Calculated properties

silicon (100) surface (2×1) whose dimers each carry one hydrogen atom and one NH2 group, with all the groups on the same side of the row, Si atom (in SiH3; bonded to 3 H, and to Si of the surface) of reacted Si2H6 (split into H5NSi (with NH2 from the slab, with no bond to the surface) and SiH3 (on Si)), 0.85 nm⁻² coverage by r2SCAN ΔSCF on r2SCAN+rVV10 geometries (remark: its lab check passed, but had no case like this; other products may be lower) → Si 2p3/2 BE (vs. E_vac of the adsorbate-free surface, one-point calibration to experiment) 104.24 eV, ΔBE(Si 2p3/2) vs. the substrate peak 1.00 eV, Si 2p3/2 initial-state shift vs. the substrate line -0.09 eV, final-state contribution to the Si 2p3/2 core-level shift relative to the substrate peak 1.09 eV
α-cristobalite SiO2(101) with 4.9 single silanols per nm², band of the O-H stretch of OH bonded to Hf and Si (one mode per cell) at the reacting site after the step O-HfCl3* + O → O-HfOCl2* + Cl (earlier: HfCl4 binds at O-H and loses Cl as HCl), 1.6 nm² cell by rev-vdW-DF2 (remark: not checked against measurements; the product may have lower forms) → surface-normal component of the infrared intensity per cell 5.3 km/mol
OH⁻ attack on SiH(GeH3)(OH)–H (molecular model of SiGe) in water with rupture of the Si–H bond, 3 extra explicit H2O, [etchant] = 1 M, associative pathway by LC-ωPBE-D3(BJ)/SMD//B3LYP-D4 (remark: this method missed its lab check) → G(reactant complex) − G(separated reactants) at 25 °C -9.8 kJ/mol, G_rel of the 1st TS (forming Si–O bond, 25 °C, zero at separated reactants) 49.3 kJ/mol, free-energy difference at 25 °C (first intermediate, an adduct, minus separated reactants) 17.2 kJ/mol, ΔG(isolated reactants → transition state 2) for cleavage of the Si–H bond at 25 °C 49.3 kJ/mol, free energy of intermediate 2, with the bond cleaved and a new group on the centre, relative to the isolated reactants at 25 °C 21.8 kJ/mol, Gibbs free energy of TS3 (H transfer) relative to the separated reactants at 25 °C 29.4 kJ/mol
ferroelectric orthorhombic hafnia, Zr–Ta complex (ZrHf–TaHf), charge 0, spin 1/2, about C1 symmetry, nucleus: Zr with 7 O at 2.04 to 2.28 Å, part of the defect, 3.77 Å from the atom with the most spin by DFT-HSE06 (remark: hardly checked against measurements for such a metal; the isotropic part is numerically unsure by about 3 MHz; the electron may be partly the host's own; the isotropic part lacks core polarization) → zirconium-91 principal hyperfine coupling (smallest in magnitude) 3.66 MHz, A(⁹¹Zr) principal value (middle in magnitude) 4.50 MHz, zirconium-91 principal hyperfine coupling (largest in magnitude) 5.72 MHz